Formula	Space group	Case	Functional	Remark	Result
a-InGaZnO4 cooled at a rate of 270 × 10¹² K/s	-	O atom (neighbours Ga at 1.79 Å (which has 4 O), Ga at 1.82 Å (4 O), In at 2.55 Å (4 O); 2.3 Å from the defect) at an O vacancy (charge 0; the missing O was bonded to 2 In and 1 Ga; nearest metals In at 1.0 Å, In at 2.2 Å, Ga at 2.9 Å, Ga at 3.4 Å and Zn at 3.7 Å), broadened by 1 eV, energy scale aligned to the experimental peak of ZnO	r²SCAN with a full core hole	not checked against measurements; a learned potential made the glass; the structure isn't a minimum in HSE06	X-ray absorption cross-section σ at O K-edge peak 1 of 3 1.01 Mb; O K-edge XAS intensity at the top of peak 2 of 3 (as a cross section) 0.52 Mb; peak absorption cross section σ_peak at the oxygen K edge (3rd peak out of 3) 0.47 Mb
monoclinic HfO2	P21/c	C on O's site, charge +4, at a 3-fold site of O, C1 symmetry, local vibrational mode: the 3rd highest of 3	r2SCAN	may lie within the host's longitudinal optical band	mode kinetic energy fraction on O at 1.30 Å from the defect's C 0.44; mode kinetic energy fraction on O at 1.33 Å from the defect's C 0.40; kinetic energy distribution (KED) fraction for the C atom in the defect 0.12
Au	Fm-3m	free-standing 0.55 nm diameter [110] nanowire, 4 atoms per repeat, 300 K, current along the wire	PBEsol on rescaled r²SCAN geometries	not checked against measurements	ballistic conductance 3.00 G₀; area-specific ballistic conductance G_bal/A 0.986 ×10¹⁵ S/m²; conductance per unit cross section relative to bulk in the ballistic limit 1.07; ratio of electrical conductivity to that of the bulk for a common constant relaxation time 1.03
defect complex of an oxygen vacancy and an added fluorine atom near the a-SiO2/a-InGaZnO4 heterointerface (model 2)	-	1.8 Å from interface 2 on the amorphous SiO2 side	HSE06	one site in one model; shallow levels aren't counted	lowest-formation-energy charge state across the whole amorphous InGaZnO4 band gap 1 e
Ru2Si	#62	substitutional N (N_Si) in the off-centre configuration	r2SCAN	-	ΔV_rel, 192-site supercell -1.5 Å^3; d_min(defect–Ru) 1.95 Å; Δr(N), displacement of the defect atom from the site centre 0.95 Å; Bader charge on the N point-defect atom -0.98 e
Cl on S's site near the interface of amorphous HfO2 on monolayer MoS2	-	1.3 Å into the monolayer MoS2 from interface 1	HISS	one site in one model; includes a wider rearrangement of the stack; the same calculation in HSE06 missed its lab check	E_t − E_V (+1/0, ML MoS2) 1.53 eV
gaseous WF5(NEtMe)⁻	-	doublet, anion of: (ethylmethylamido)pentafluorotungsten	ωB97X-D3(BJ)	-	shortest W–F bond length (central atom to ligand) 1.918 Å; maximum W–F distance (central atom to ligand) 1.961 Å; internuclear separation R(W–N) 1.955 Å; minimum F-W-F angle 88 deg; largest F–W–F bond angle 178 deg; F-W-N bond angle (min.) 91 deg
180° wall between polar domains on the (11-20) plane of wurtzite Al0.667Yb0.333N	-	armchair polarity-inversion boundary, single sample of random alloy occupancy over 240 sites	r²SCAN+rVV10	not checked against measurements	γ_DW 229 mJ/m²
NH3* dissociation to NH2* + H* on N(CH3)2/Mo(110) with 2.7 N(CH3)2 species/nm²	-	surface cell area 1.12 nm²	harmonic transition-state theory on RPBE//rev-vdW-DF2	any barrier to entering the layer is left out	log10 of the reactive uptake coefficient at 300 °C, excluding site blocking by the layer -5.2
clean W(110) single-crystal surface	-	ordered monolayer of the carboxylic acid C3H6O2 (R-COOH → RCOO* + ½ H2, R = ethyl), coverage 3.54 molecules nm⁻², 1 per surface cell	BEEF-vdW on rev-vdW-DF2 geometries	this kind of calculation missed its lab check; such changes were mostly too negative; a carboxylate has bent over, and binds through its carbon too	work function shift relative to the uncoated surface -1.26 eV
gas-phase ligand exchange Cu(iPr-amd) + Al(CH3)3 → Cu(CH3) + Al(iPr-amd)(CH3)2	-	iPr-amd: N,N'-diisopropylacetamidinate	ωB97M-V//ωB97X-D3(BJ)	not checked against measurements	TS enthalpy at 298 K relative to separated reactants (singlet pathway, step 2 of 2) -130.5 kJ/mol
gaseous NbO(NH2)	-	name: amidooxoniobium	ωB97M-V without VV10//ωB97X-D3(BJ)	not checked against measurements	mean static electronic polarisability 11.7 Å^3